Simulation summary

compound & case & theory & remark & result \\
\hline
amorphous InGaZnO4 surface with 6.9 OH groups per nm² & band of the C-C stretch of CH3 bonded to C (mixed with the twist of SiH2 bonded to N and O; Si-N stretch of NH bonded to C and Si; the 3rd highest in wavenumber of 4 such; one mode per cell) at the reacting site before the step O-SiH2(NHtBu)* + H2O → O-SiH2(OH)* + tBuNH2 (earlier: SiH2(NHtBu)2 binds at O-H and loses NHtBu as tBuNH2), lateral cell size 1.2 nm² & r²SCAN+rVV10 & not checked against measurements; one small patch, and a learned potential made the glass & integrated IR absorption intensity per cell, polarised along the surface normal 3.7 km/mol \\
OH-terminated α-cristobalite SiO2(101) with 4.9 single Si-OH groups per nm² & band of the bend of OH bonded to Si (mixed with the Si-O stretch of OH bonded to Si; motion of the slab's own bonds; one mode per cell) at the reacting site before the step O-H* + Hf(OEt)4 → O-Hf(OEt)3* + EtOH, lateral cell size 1.6 nm² & GGA-PBEsol & not checked against measurements & integrated IR absorption intensity per cell, polarised along the surface normal 11 km/mol \\
clean p(2×2)-reconstructed Si(100) surface with asymmetric dimers & band of the C-C stretch of CH bonded to two C and Hf (mixed with the bend of CH bonded to two C and Hf; the higher in wavenumber of 2 such; 2 modes per cell) at the reacting site after the step HfCp(NMe2)3 → Hf(C5H5)(NMe2)2* + NMe2*, lateral cell size 1.2 nm² & GGA-PBEsol & not checked against measurements; the product may have lower forms; rough, from few k-points & in-plane IR intensity per cell (x + y) 9.2 km/mol \\
amorphous Al2O3 surface with 7.2 OH groups per nm² & band of the Al-O stretch of O bonded to two Al and Hf (one mode per cell) at the reacting site after the step O-H* + HfCl4 → O-HfCl3* + HCl, lateral cell size 1.1 nm² & r²SCAN+rVV10 & not checked against measurements; one small patch, and a learned potential made the glass; other bonds also changed, which the equation doesn't show; the product may have lower forms & integrated IR absorption intensity per cell, polarised along the surface normal 26 km/mol \\
(10-10)-oriented β-Si3N4 with 4.5 NH2 and 4.5 NH surface species per nm² & band of the umbrella of CH3 bonded to Si (3 modes per cell) at the reacting site after the step N-H* + SiMe3(NMe2) → N-SiMe3* + HNMe2, lateral cell size 1.3 nm² & rev-vdW-DF2 & not checked against measurements; the product may have lower forms & integrated IR absorption intensity per cell, polarised along the surface normal 33 km/mol \\
clean (10-10) surface of AlN & band of the N-H stretch of NH bonded to Al and N (one mode per cell) at the reacting site after the step N2H4(g) → N2H3* + H* (at two bonded surface atoms (bare Al and bare N)), lateral cell size 1.2 nm² & rev-vdW-DF2 & not checked against measurements; the product may have lower forms & integrated IR absorption intensity per cell, polarised along the surface normal 0.2 km/mol \\
Mo(110) with a (2×1) half-layer of O in threefold hollows & band of the wag of NH2 bonded to two Mo (one mode per cell) at the reacting site after the step NH3 → NH2* + H* (NH3 dissociates at a bond to H), lateral cell size 1.1 nm² & rev-vdW-DF2 & not checked against measurements; the product may have lower forms & integrated IR absorption intensity per cell, polarised along the surface normal 0.0 km/mol \\
amorphous HfO2 surface with 6.7 OH groups per nm² & band of the bend of OH bonded to two Hf (mixed with the antisymmetric Hf-O stretch of O bonded to two Hf; the 2nd highest in wavenumber of 4 such; 2 modes per cell) at the reacting site after the step O-H* + HfCl4 → O-HfCl3* + HCl, lateral cell size 1.2 nm² & rev-vdW-DF2 & not checked against measurements; one small patch, and a learned potential made the glass; the product may have lower forms & integrated IR absorption intensity per cell, polarised along the surface normal 46 km/mol \\
clean Ru(0001) & band of the bend of CH bonded to two C and N (the higher in wavenumber of 2 such; 2 modes per cell) at the reacting site after the step SiH3(NiPr2) → SiH3* + NiPr2*, lateral cell size 1.0 nm² & r²SCAN+rVV10 & not checked against measurements; the product may have lower forms & integrated IR absorption intensity per cell, polarised along the surface normal 13 km/mol \\